Relaxed structures from a DFT study of Mo substituting for Ni at the Σ9 (221)[1-10] symmetric tilt grain boundary in CsCl-type NiAl

They can include metastable forms and reference structures, such as a clean host or a free molecule. Learned potentials proposed many of the starting structures, and made any amorphous part.

A slab (Al84MoNi83), relaxed in r2SCAN with the first 21 atoms held:
168
Lattice="6.075 6.075 0 -6.075 6.075 0 0 0 39.63" pbc="T T F"
Ni -2.024 4.349 16.581
Ni 2.026 4.349 16.581
Ni 0.001 10.424 16.581
Ni -4.049 5.957 16.733
Ni 0.001 5.957 16.733
Ni 4.051 5.957 16.733
Al -2.024 2.251 17.849
Al 2.026 2.251 17.849
Al 0.001 8.326 17.849
Al 0.001 0.313 17.891
Al -2.024 6.388 17.891
Al 2.026 6.388 17.891
Al -4.049 4.27 18.435
Al 0.001 4.27 18.435
Al 4.051 4.27 18.435
Ni 0.001 2.087 19.417
Ni -2.024 8.162 19.417
Ni 2.026 8.162 19.417
Ni -4.049 6.499 19.472
Ni 0.001 6.499 19.472
Ni 4.051 6.499 19.472
Al 0.005 0.612 6.496
Al -2.02 6.687 6.496
Al 2.03 6.687 6.497
Ni -4.045 8.022 7.012
Ni 0.005 8.022 7.012
Ni 4.055 8.022 7.012
Al 0.005 3.306 7.236
Al -2.02 9.38 7.236
Al 2.03 9.38 7.236
Ni -2.02 4.579 7.86
Ni 2.03 4.579 7.86
Ni 0.005 10.653 7.86
Al -4.046 5.937 8.208
Al 0.004 5.937 8.208
Al 4.054 5.937 8.208
Ni 0.004 1.226 8.837
Ni -2.021 7.301 8.837
Ni 2.029 7.301 8.837
Al -2.022 2.575 9.283
Al 2.028 2.575 9.283
Al 0.003 8.65 9.283
Ni 0.004 3.941 9.694
Ni -2.021 10.016 9.694
Ni 2.029 10.016 9.694
Al -2.022 5.278 10.21
Al 2.028 5.278 10.21
Al 0.003 11.353 10.21
Ni -4.047 6.619 10.672
Ni 0.003 6.619 10.672
Ni 4.053 6.619 10.672
Al 0.002 1.908 11.177
Al -2.023 7.983 11.177
Al 2.027 7.983 11.177
Ni -2.023 3.258 11.645
Ni 2.027 3.258 11.645
Ni 0.002 9.333 11.644
Al -4.048 4.592 12.102
Al 0.002 4.592 12.102
Al 4.052 4.591 12.102
Ni -2.024 5.954 12.623
Ni 2.026 5.954 12.623
Ni 0.001 12.029 12.623
Al -4.049 7.307 13.047
Al 0.002 7.307 13.047
Al 4.051 7.307 13.047
Ni 0 2.54 13.567
Ni -2.024 8.615 13.567
Ni 2.026 8.615 13.568
Al -2.024 3.953 14.038
Al 2.026 3.953 14.038
Al 0.001 10.028 14.038
Ni -4.05 5.316 14.408
Ni 0 5.317 14.409
Ni 4.05 5.316 14.409
Al 0 0.492 15.147
Al -2.025 6.567 15.147
Al 2.026 6.567 15.147
Ni -4.05 8.033 15.358
Ni -0.001 8.033 15.359
Ni 4.05 8.033 15.359
Al 0.001 3.279 15.898
Al -2.024 9.354 15.898
Al 2.026 9.354 15.898
Al -2.023 5.572 20.411
Al 2.026 5.566 20.415
Al -0.001 11.646 20.411
Al -2.025 2.719 20.873
Al 2.025 2.716 20.878
Ni -4.05 4.19 20.86
Ni 0 4.186 20.87
Ni 4.049 4.186 20.871
Al 0.001 8.794 20.874
Ni -0.005 1.574 21.8
Ni -2.02 7.65 21.8
Ni 2.025 7.645 21.79
Al -4.049 6.246 22.132
Al 0.001 6.243 22.142
Al 4.05 6.243 22.142
Ni -2.02 4.796 22.656
Ni 2.025 4.794 22.673
Ni -0.004 10.871 22.656
Al 0.002 3.506 23.175
Al -2.026 9.582 23.175
Al 2.026 9.584 23.152
Ni 2.025 2.142 23.58
Ni -2.026 2.15 23.576
Ni 0.001 8.226 23.574
Al -0.003 0.785 24.096
Al -2.022 6.86 24.096
Al 2.025 6.86 24.08
Ni -4.05 5.521 24.521
Ni 0.005 5.525 24.554
Ni 4.045 5.525 24.555
Al -2.019 4.178 25.038
Al -0.007 10.252 25.038
Al 2.024 4.164 25.058
Ni 0 2.819 25.536
Ni -2.026 8.895 25.536
Ni 2.025 8.897 25.489
Al -4.05 7.533 25.974
Al 0 7.559 25.985
Al 4.049 7.558 25.985
Ni -0.035 0.117 26.517
Ni -1.99 6.192 26.516
Ni 2.025 6.211 26.474
Al -4.05 4.849 26.889
Al 0.019 4.858 26.947
Al 4.029 4.858 26.947
Ni 2.025 3.483 27.45
Ni -2.002 3.556 27.419
Ni -0.023 9.632 27.419
Al 2.024 8.248 27.832
Al -0.003 2.108 27.899
Al -2.023 8.183 27.898
Ni -4.05 6.783 28.294
Ni 0.032 6.878 28.367
Ni 4.018 6.878 28.368
Al 2.025 5.428 28.961
Al -1.998 5.591 29.051
Al -0.027 11.667 29.052
Ni -4.049 4.173 29.212
Ni 0.017 4.078 29.264
Ni 4.034 4.079 29.264
Al 2.025 2.687 29.779
Al -1.995 2.918 29.77
Al -0.03 8.993 29.77
Mo 2.025 7.596 30.342
Ni -0.068 1.667 30.393
Ni -1.958 7.741 30.392
Ni -4.049 6.204 30.628
Ni 0.017 6.082 30.688
Ni 4.035 6.082 30.689
Al 2.025 9.808 31.723
Al 0.041 3.703 31.765
Al -2.065 9.778 31.765
Al -2.056 5.928 31.966
Al 0.033 12.005 31.968
Al 2.025 5.923 32.236
Al -0.028 7.86 32.329
Al 4.076 7.861 32.33
Al -4.049 7.817 32.38
Ni 2.024 3.898 33.239
Ni -2.006 3.975 33.201
Ni -4.048 5.518 33.167
Ni -0.078 5.523 33.208
Ni 4.129 5.523 33.207
Ni -0.019 10.049 33.199

A slab (Al84MoNi83), relaxed in r2SCAN with the first 21 atoms held:
168
Lattice="6.075 6.075 0 -6.075 6.075 0 0 0 39.63" pbc="T T F"
Ni -2.024 4.349 16.581
Ni 2.026 4.349 16.581
Ni 0.001 10.424 16.581
Ni -4.049 5.957 16.733
Ni 0.001 5.957 16.733
Ni 4.051 5.957 16.733
Al -2.024 2.251 17.849
Al 2.026 2.251 17.849
Al 0.001 8.326 17.849
Al 0.001 0.313 17.891
Al -2.024 6.388 17.891
Al 2.026 6.388 17.891
Al -4.049 4.27 18.435
Al 0.001 4.27 18.435
Al 4.051 4.27 18.435
Ni 0.001 2.087 19.417
Ni -2.024 8.162 19.417
Ni 2.026 8.162 19.417
Ni -4.049 6.499 19.472
Ni 0.001 6.499 19.472
Ni 4.051 6.499 19.472
Al -0.002 0.71 6.356
Al -1.982 6.68 6.482
Al 1.983 6.681 6.481
Ni -4.062 7.998 7.025
Ni 0.001 8.044 6.995
Ni 4.062 8.001 7.024
Al -2.158 9.35 7.124
Al 2.159 9.35 7.125
Al 0 3.312 7.233
Mo 0.001 10.623 7.617
Ni -1.983 4.6 7.877
Ni 1.985 4.6 7.877
Al -4.012 5.947 8.228
Al 4.014 5.946 8.224
Al 0 5.953 8.226
Ni 0.001 1.241 8.799
Ni -2.04 7.31 8.832
Ni 2.042 7.309 8.832
Al -2.014 2.578 9.284
Al 2.014 2.579 9.285
Al 0 8.64 9.313
Ni 0 3.927 9.695
Ni -2.046 9.999 9.674
Ni 2.046 9.999 9.675
Al -2.022 5.285 10.224
Al 2.021 5.284 10.224
Al 0 11.334 10.182
Ni -4.054 6.621 10.676
Ni 0 6.616 10.681
Ni 4.054 6.62 10.674
Al 0 1.904 11.167
Al -2.023 7.979 11.182
Al 2.022 7.979 11.181
Ni -2.038 3.258 11.633
Ni 2.038 3.258 11.634
Ni 0 9.328 11.689
Al -4.05 4.591 12.095
Al -0.001 4.585 12.108
Al 4.049 4.591 12.095
Ni -2.025 5.956 12.635
Ni 2.022 5.957 12.635
Ni -0.001 12.017 12.594
Al -4.053 7.305 13.048
Al 4.052 7.305 13.047
Al -0.001 7.296 13.059
Ni 0 2.535 13.563
Ni -2.024 8.616 13.57
Ni 2.023 8.615 13.571
Al -2.024 3.948 14.035
Al 2.024 3.949 14.035
Al 0 10.033 14.049
Ni -4.049 5.312 14.407
Ni -0.001 5.303 14.42
Ni 4.048 5.313 14.407
Al 0 0.491 15.139
Al -2.024 6.564 15.149
Al 2.024 6.563 15.149
Ni -4.047 8.031 15.359
Ni -0.001 8.034 15.363
Ni 4.045 8.03 15.359
Al 0.001 3.27 15.899
Al -2.025 9.353 15.9
Al 2.027 9.353 15.902
Al -2.024 5.572 20.413
Al 2.026 5.571 20.412
Al 0.001 11.646 20.412
Al -2.025 2.721 20.873
Al 2.025 2.72 20.873
Ni -4.05 4.189 20.867
Ni -0.001 4.189 20.868
Ni 4.049 4.189 20.867
Al 0 8.796 20.874
Ni -0.001 1.577 21.797
Ni -2.026 7.652 21.797
Ni 2.025 7.652 21.797
Al -4.05 6.248 22.136
Al 0 6.249 22.135
Al 4.05 6.248 22.136
Ni -2.025 4.798 22.662
Ni 2.024 4.798 22.662
Ni -0.001 10.874 22.662
Al -0.001 3.511 23.168
Al -2.025 9.586 23.168
Al 2.024 9.586 23.168
Ni -2.027 2.152 23.573
Ni 2.024 2.152 23.573
Ni -0.001 8.227 23.574
Al -0.001 0.791 24.091
Al -2.026 6.866 24.09
Al 2.024 6.866 24.09
Ni -4.052 5.532 24.539
Ni -0.002 5.531 24.538
Ni 4.048 5.532 24.539
Al -2.027 4.178 25.045
Al 2.023 4.178 25.045
Al -0.002 10.253 25.045
Ni -0.002 2.824 25.523
Ni -2.027 8.899 25.523
Ni 2.023 8.899 25.523
Al -4.053 7.56 25.977
Al -0.003 7.56 25.977
Al 4.047 7.56 25.977
Ni -0.002 0.127 26.499
Ni -2.027 6.202 26.499
Ni 2.023 6.202 26.499
Al -4.053 4.857 26.919
Al -0.003 4.857 26.919
Al 4.047 4.857 26.919
Ni -2.028 3.549 27.432
Ni 2.022 3.549 27.432
Ni -0.003 9.624 27.432
Al -0.004 2.123 27.89
Al -2.029 8.198 27.89
Al 2.021 8.198 27.89
Ni -4.054 6.829 28.305
Ni -0.004 6.829 28.304
Ni 4.047 6.829 28.305
Al -2.028 5.579 29.069
Al 2.022 5.579 29.068
Al -0.003 11.654 29.068
Ni -4.052 4.118 29.227
Ni -0.002 4.118 29.227
Ni 4.048 4.118 29.228
Al -2.028 2.798 29.747
Al 2.022 2.799 29.747
Al -0.003 8.873 29.747
Ni -0.003 1.71 30.372
Ni -2.028 7.785 30.373
Ni 2.022 7.785 30.373
Ni -4.052 6.187 30.623
Ni -0.002 6.187 30.623
Ni 4.048 6.187 30.623
Al -0.003 3.773 31.683
Al -2.028 9.849 31.684
Al 2.022 9.849 31.684
Al -2.027 5.978 31.945
Al 2.023 5.979 31.945
Al -0.002 12.054 31.945
Al -4.053 7.883 32.302
Al -0.003 7.883 32.302
Al 4.046 7.883 32.302
Ni -2.028 4.001 33.119
Ni 2.022 4.002 33.119
Ni -4.052 5.575 33.133
Ni -0.002 5.575 33.133
Ni 4.048 5.575 33.134
Ni -0.003 10.077 33.118

A slab (Al84MoNi83, net moment 1.9 μB), relaxed in r2SCAN with the first 21 atoms held:
168
Lattice="6.075 6.075 0 -6.075 6.075 0 0 0 39.63" pbc="T T F"
Ni -2.024 4.349 16.581
Ni 2.026 4.349 16.581
Ni 0.001 10.424 16.581
Ni -4.049 5.957 16.733
Ni 0.001 5.957 16.733
Ni 4.051 5.957 16.733
Al -2.024 2.251 17.849
Al 2.026 2.251 17.849
Al 0.001 8.326 17.849
Al 0.001 0.313 17.891
Al -2.024 6.388 17.891
Al 2.026 6.388 17.891
Al -4.049 4.27 18.435
Al 0.001 4.27 18.435
Al 4.051 4.27 18.435
Ni 0.001 2.087 19.417
Ni -2.024 8.162 19.417
Ni 2.026 8.162 19.417
Ni -4.049 6.499 19.472
Ni 0.001 6.499 19.472
Ni 4.051 6.499 19.472
Al 0.002 0.61 6.497
Al -2.022 6.684 6.497
Al 2.027 6.684 6.497
Ni -4.047 8.02 7.014
Ni 0.003 8.02 7.014
Ni 4.053 8.02 7.014
Al 0.002 3.303 7.236
Al -2.023 9.378 7.236
Al 2.027 9.378 7.236
Ni -2.023 4.577 7.86
Ni 2.027 4.577 7.86
Ni 0.002 10.651 7.86
Al -4.048 5.935 8.208
Al 0.002 5.935 8.209
Al 4.051 5.935 8.209
Ni 0.002 1.224 8.837
Ni -2.023 7.299 8.837
Ni 2.027 7.299 8.837
Al -2.024 2.574 9.283
Al 2.026 2.574 9.283
Al 0.001 8.648 9.283
Ni 0.001 3.939 9.694
Ni -2.024 10.014 9.694
Ni 2.026 10.014 9.694
Al -2.024 5.276 10.211
Al 2.026 5.276 10.21
Al 0.001 11.351 10.21
Ni -4.049 6.618 10.672
Ni 0.001 6.618 10.672
Ni 4.051 6.618 10.672
Al 0.001 1.906 11.177
Al -2.024 7.981 11.177
Al 2.026 7.981 11.177
Ni -2.025 3.257 11.645
Ni 2.026 3.257 11.645
Ni 0 9.332 11.645
Al -4.049 4.59 12.102
Al 0 4.59 12.102
Al 4.051 4.59 12.102
Ni -2.026 5.953 12.624
Ni 2.024 5.953 12.623
Ni -0.001 12.028 12.623
Al -4.05 7.306 13.047
Al 0 7.306 13.047
Al 4.05 7.306 13.047
Ni 0 2.539 13.568
Ni -2.025 8.614 13.568
Ni 2.025 8.614 13.568
Al -2.025 3.952 14.038
Al 2.025 3.952 14.038
Al 0 10.027 14.038
Ni -4.051 5.315 14.409
Ni -0.001 5.315 14.409
Ni 4.049 5.315 14.409
Al 0 0.491 15.147
Al -2.025 6.566 15.147
Al 2.025 6.566 15.147
Ni -4.051 8.033 15.359
Ni -0.001 8.033 15.359
Ni 4.049 8.033 15.359
Al 0.001 3.278 15.898
Al -2.024 9.353 15.898
Al 2.026 9.353 15.898
Al -2.024 5.571 20.412
Al 2.026 5.57 20.413
Al 0.001 11.646 20.412
Al -2.025 2.721 20.873
Al 2.025 2.721 20.874
Ni -4.051 4.19 20.867
Ni -0.001 4.189 20.868
Ni 4.049 4.189 20.867
Al 0.001 8.796 20.873
Ni -0.001 1.577 21.798
Ni -2.024 7.652 21.798
Ni 2.025 7.652 21.796
Al 0.001 6.248 22.136
Al 4.05 6.248 22.136
Al -4.05 6.25 22.134
Ni -2.025 4.8 22.662
Ni 2.025 4.798 22.664
Ni 0 10.875 22.662
Al 0 3.512 23.169
Al -2.025 9.587 23.169
Al 2.025 9.588 23.167
Ni -2.026 2.154 23.573
Ni 2.025 2.153 23.577
Ni 0 8.229 23.573
Al -0.001 0.792 24.092
Al -2.024 6.867 24.092
Al 2.025 6.865 24.09
Ni -4.05 5.537 24.535
Ni 0 5.533 24.541
Ni 4.05 5.532 24.54
Al -2.025 4.18 25.042
Al 2.025 4.177 25.048
Al -0.001 10.254 25.042
Ni -0.002 2.824 25.525
Ni -2.025 8.9 25.525
Ni 2.025 8.898 25.519
Al -4.051 7.561 25.985
Al 0 7.562 25.978
Al 4.049 7.561 25.978
Ni -0.002 0.129 26.5
Ni -2.023 6.204 26.5
Ni 2.025 6.202 26.498
Al -4.051 4.861 26.906
Al 0.001 4.859 26.921
Al 4.047 4.859 26.921
Ni -2.024 3.552 27.426
Ni 2.024 3.552 27.441
Ni -0.002 9.627 27.427
Al 0.003 2.126 27.893
Al -2.031 8.201 27.893
Al 2.023 8.197 27.886
Ni -4.051 6.818 28.323
Ni -0.002 6.832 28.308
Ni 4.049 6.832 28.308
Al -2.026 5.584 29.08
Al 2.024 5.579 29.081
Al -0.001 11.659 29.08
Ni -4.05 4.128 29.197
Ni 0.001 4.126 29.23
Ni 4.05 4.127 29.23
Al -2.029 2.803 29.738
Al 0.002 8.879 29.738
Al 2.024 2.786 29.766
Ni -0.015 1.718 30.368
Ni -2.012 7.793 30.368
Ni 2.024 7.793 30.374
Ni 0.003 6.198 30.63
Ni 4.046 6.198 30.63
Ni -4.05 6.177 30.661
Al 2.025 9.871 31.624
Al 0.034 3.789 31.676
Al -2.06 9.863 31.677
Al -2.028 6.018 31.953
Al 2.025 6.005 31.978
Al 0.002 12.093 31.954
Al 0.002 7.905 32.316
Al 4.046 7.905 32.316
Al -4.053 7.868 32.368
Ni -2.014 4.042 33.138
Ni 2.024 4.013 33.129
Ni -0.019 5.588 33.136
Ni 4.069 5.587 33.136
Ni -0.011 10.117 33.138
Mo -4.05 5.467 33.518
